At the DFT-PBEsol level, LaNiGa2 (Cmcm) shows a mean atomic volume of 18.7 Å³ per atom.
At the r2SCAN+rVV10 level, half-Heusler ZrRhBi shows a mean atomic volume of 21.7 Å³ per atom.